Calculated properties

Crystal	Symmetry	Method	Remark	Highest zone-center phonon [cm-1]
Zr4Pt4SiGe3	No. 6	DFT-PBEsol	without LO-TO splitting	372
LiCd2GaSe4	No. 82	DFT (r2SCAN)	without LO-TO splitting	355
BaMg6Cu2Au2	Amm2	PET-OMAD-S (machine-learned potential)	without LO-TO splitting	290
C12H12S4	P21/c	rVV10	without LO-TO splitting	3025